{"compound": "tetragonal ZnGaAlSe4", "space_group": "#82", "method": "DFT (r2SCAN)", "one-dimensional r.m.s. amplitude of vibration of zinc atoms at 298 K [Å]": 0.112, "one-dimensional r.m.s. amplitude of vibration of gallium atoms at 298 K [Å]": 0.098, "one-dimensional r.m.s. amplitude of vibration of aluminum atoms at 298 K [Å]": 0.097, "one-dimensional r.m.s. amplitude of vibration of selenium atoms at 298 K [Å]": 0.097}
{"compound": "orthorhombic EuIrGe2", "space_group": "#63", "method": "DFT (r2SCAN)", "one-dimensional r.m.s. amplitude of vibration of europium atoms at 298 K [Å]": 0.095, "one-dimensional r.m.s. amplitude of vibration of iridium atoms at 298 K [Å]": 0.088, "one-dimensional r.m.s. amplitude of vibration of germanium atoms at 298 K [Å]": 0.099}
{"compound": "orthorhombic KNaTe", "space_group": "#62", "method": "r2SCAN+rVV10", "one-dimensional r.m.s. amplitude of vibration of potassium atoms at 298 K [Å]": 0.160, "one-dimensional r.m.s. amplitude of vibration of sodium atoms at 298 K [Å]": 0.154, "one-dimensional r.m.s. amplitude of vibration of tellurium atoms at 298 K [Å]": 0.131}
{"compound": "orthorhombic SrAlO(BO3)", "space_group": "#56", "method": "DFT (r2SCAN)", "one-dimensional r.m.s. amplitude of vibration of strontium atoms at 298 K [Å]": 0.098, "one-dimensional r.m.s. amplitude of vibration of aluminum atoms at 298 K [Å]": 0.082, "one-dimensional r.m.s. amplitude of vibration of boron atoms at 298 K [Å]": 0.088, "one-dimensional r.m.s. amplitude of vibration of oxygen atoms at 298 K [Å]": 0.104}
{"compound": "fluorite-type SrCl2", "space_group": "#225", "method": "r2SCAN+rVV10", "one-dimensional r.m.s. amplitude of vibration of strontium atoms at 298 K [Å]": 0.115, "one-dimensional r.m.s. amplitude of vibration of chlorine atoms at 298 K [Å]": 0.124}
{"compound": "monoclinic LaEr3S6", "space_group": "#11", "method": "DFT (r2SCAN)", "one-dimensional r.m.s. amplitude of vibration of lanthanum atoms at 298 K [Å]": 0.081, "one-dimensional r.m.s. amplitude of vibration of erbium atoms at 298 K [Å]": 0.084, "one-dimensional r.m.s. amplitude of vibration of sulfur atoms at 298 K [Å]": 0.086}
{"compound": "monoclinic BaSr5S6", "space_group": "#12", "method": "r2SCAN+rVV10", "one-dimensional r.m.s. amplitude of vibration of barium atoms at 298 K [Å]": 0.091, "one-dimensional r.m.s. amplitude of vibration of strontium atoms at 298 K [Å]": 0.093, "one-dimensional r.m.s. amplitude of vibration of sulfur atoms at 298 K [Å]": 0.095}
{"compound": "orthorhombic Ta3B4", "space_group": "#71", "method": "DFT (r2SCAN)", "one-dimensional r.m.s. amplitude of vibration of tantalum atoms at 298 K [Å]": 0.043, "one-dimensional r.m.s. amplitude of vibration of boron atoms at 298 K [Å]": 0.059}